Calculated properties

Q: What does r2SCAN give for a V<sub>Ge</sub><sup>×</sup> center (5-fold site) in ordered BaAg<sub>2</sub>Sn<sub>0.5</sub>Ge<sub>1.5</sub> (space group P-4m2, tetragonal) (30-atom cell)?
A: The average DOS within approximately ±0.4 eV of the Fermi level is 0.435 states/eV per atom.

Q: What does r2SCAN give for the (0001) surface of Pt7Au2 (space group P-31m) (13.7 Å film)?
A: The surface energy γ is 1.6 J/m².

Task: estimate the r2SCAN+rVV10 result for a Mn<sub>V</sub> center in Ta<sub>5</sub>VSn<sub>2</sub> (space group P-4m2, tetragonal) (1 in 4).
Answer: average DOS within approximately ±0.4 eV of the Fermi level 0.859 states/eV per atom, spin polarisation near the Fermi level -17.40 %, net spin magnetisation per cell 4.368 μ_B and highest spin magnetic moment among all atomic sites 3.332 μ_B

Q: What does HSE06 give for the (001) surface of K3WS4 (space group I-43m) (11.4 Å film)?
A: The work function Φ is 3.1 eV.

Task: estimate the r2SCAN result for the (110) facet of Y<sub>2</sub>NiZn (space group Fm-3m, cubic) (7.3 Å film).
Answer: average DOS within approximately ±0.2 eV of the Fermi level 0.869 states/eV per atom

Q: What does r2SCAN give for the (110) facet of LaAuIn (space group Pnma, orthorhombic) (8.1 Å film)?
A: The work function Φ is 3.3 eV.

Task: estimate the EV93 result for In substituting for Y in YB4 (space group P4/mbm) (1 in 8).
Answer: average DOS within approximately ±0.4 eV of the Fermi level 0.130 states/eV per atom

Q: What does SevenNet-0+D3(BJ) (machine-learned potential) give for a neutral Si vacancy in CaAlSiN3 (space group P21) (36-atom cell, from the pure elements)?
A: The formation energy E<sub>f</sub> is 10.4 eV.

Task: estimate the r2SCAN result for the (100) facet of BaMgBiH (space group P4/nmm, tetragonal) (4.7 Å film).
Answer: surface energy γ 0.6 J/m²

Q: What does CAM-B3LYP give for MgAgInSe<sub>2</sub>S (space group Cm, monoclinic)?
A: The theoretical bandgap is 3.8 eV.

Q: What does r2SCAN+rVV10 give for S substituting for O (site 1 of 2) in La3LuO6 (space group R-3) (1 in 24)?
A: The theoretical maximum bandgap in the neighbourhood of the Fermi energy is 3.868 eV and the theoretical HOMO-LUMO gap is 3.868 eV.

Task: estimate the HSE06 result for an Al<sub>Zn</sub> center in TaNi<sub>6</sub>Zn (space group P-6m2, hexagonal) (1 in 6).
Answer: ΔE<sub>sub</sub> -1.5 eV